When fluorite PtAl2(110) under a thin melt-quenched TiN layer (layer of 45 atoms per nm², mean of 2 samples, 148 Å² surface cell) is calculated with PBEsol + Boltzmann transport (remark: the same calculation in r2SCAN missed its lab check on pure metals; a learned potential made the layer; so thin a layer can crystallize, which makes the result depend on the cell), the diffusivity of surface scattering, 1 - p (0 if perfectly specular) is 0.886, the one surface's contribution to (ρ − ρ0)d in a thick film, averaged over all current directions is 12.83 μΩ cm nm, the (ρ − ρ_bulk)·d per surface of a thick film, current parallel to [1-10] is 12.19 μΩ cm nm and the (ρ − ρ_bulk)·d per surface of a thick film, current parallel to [001] is 13.48 μΩ cm nm.